DFT results

formula  symmetry  system  functional  remark  result  expt.
B3KS5  P1  +1.2% uniaxial strain along [010]  BEEF-vdW  -  energy difference ΔE with respect to the unstrained lattice 1.108 meV per atom; uniaxial stress (tension positive) 1.420 GPa  -
BaMg2Ge2 (barium magnesium germanide)  I4/mmm  -  HSE06  -  computed Eg 0.00 eV  -
Ga2Sb  P63/mmc  -  TM  -  computed Eg 0.00 eV  -
Ti4Pt4SnSi3  I-42m  -  SCAN  doubtful: it includes the strain energy of another functional's geometry  heat of formation -1.19 eV atom⁻¹  -
Cl6K2S  Fm-3m  -  HSE06  -  computed Eg 2.71 eV  -
intermetallic CoAuIn3  P3m1  -  MACE-MPA-0 (machine-learned potential)  -  Voigt–Reuss–Hill shear modulus 34.05 GPa; Young's modulus (Voigt–Reuss–Hill average) 90.22 GPa; elastic stiffness c11 124.6 GPa; elastic stiffness c12 67.15 GPa; elastic stiffness c13 57.34 GPa; elastic stiffness c33 162.4 GPa  -
BaSr3Ca2O6 (barium strontium calcium oxide)  C2/m  -  PBEsol  -  heat of formation -2.80 eV atom⁻¹  -
ClLiO2  C2/c  -  PBEsol  -  electron band mass 0.89 m₀  -
Cu2ZrP2 (copper zirconium phosphide)  P-3m1  +3% uniaxial strain along [0001]  PET-OMat-S (machine-learned potential)  -  lowest optical phonon frequency at Γ (imaginary shown as negative) 105.5 cm-1  -
intermetallic CoPdNi2  P4/mmm  -  r²SCAN+rVV10  -  electronic DOS in a window of about ±0.2 eV centered on the Fermi energy 1.036 states/eV per atom; mean magnitude of the group velocity on the Fermi surface 3.232 10⁵ m/s; spin polarisation near the Fermi level -72.69 %; max. atomic spin moment ms 2.122 Bohr magnetons  -
HfTi2N (hafnium titanium nitride)  Cmmm  -  PBEsol  -  ρ(300 K) 18.0 μΩ·cm  -
intermetallic Ir2CuZn  C2/m  -  HSE06  -  cell volume per atom 13.5 Å³ per atom  -
Pb3S4Sb2Te2  R-3m  -  optB88-vdW  -  heat of formation -0.50 eV atom⁻¹  -
K2PdSe2  Immm  -  DSH  -  computed Eg 2.16 eV  -
intermetallic Au2AgIn2Sn  P-4m2  -  PBEsol  -  elastic stiffness c33 97.58 GPa; elastic stiffness c44 12.31 GPa; direction-averaged Drude plasma frequency 6.363 eV; unscreened plasma energy in the basal plane 6.719 eV; c-axis unscreened plasma energy 5.583 eV; bulk resistivity × MFP, directional mean 12.93 10⁻¹⁶ Ω m²  -
Cd2Fe3Si  R-3m  -  HSE06  -  elastic stiffness c13 44.37 GPa; elastic stiffness c33 210.8 GPa; elastic stiffness c44 62.42 GPa; max. atomic spin moment ms 2.977 Bohr magnetons; Poisson's ratio (Voigt–Reuss–Hill average) 0.233; polycrystalline longitudinal sound velocity 4.967 km s⁻¹  -
germanium monoselenide  P3m1  -  M06-SX  -  computed Eg 0.56 eV  GeSe (orthorhombic distorted rocksalt, Pnma): band gap = 1.1 eV
Nb10CoRh  C2/m  +1.5% biaxial strain in the (100) plane  rVV10  -  computed Eg 0.00 eV  -
tungsten(IV) oxide  I4/mmm  -  BEEF-vdW  -  electronic DOS in a window of about ±0.4 eV centered on the Fermi energy 1.356 states/eV per atom; highest zone-center phonon frequency of the computed cell 530.6 cm-1  -
Hf3SSe9Sn2  P3m1  -  r²SCAN+rVV10+SOC  -  cell volume per atom 25.4 Å³ per atom  -
SrCaS2 (strontium calcium sulfide)  R-3m  +1% biaxial strain in the (10-10) plane  PBEsol  -  computed Eg 2.20 eV  -
RbH  Pm-3m  -  PBEsol  without LO-TO splitting  ω_max(Γ) 394 cm-1  -
intermetallic RhCu2Al  F-43m  -  rSCAN  -  computed Eg 0.00 eV  -
ClIO2Tl2  Pmm2  +1.2% biaxial strain in the (001) plane  r²SCAN+D3(BJ)  -  a-axis length 3.885 Å; lattice parameter b 4.213 Å; c 8.747 Å; D_calc 6.997 g/cm3; average nearest-neighbour interatomic distance 2.415 Å; shortest O–X distance (X in the first shell) 2.220 Å  -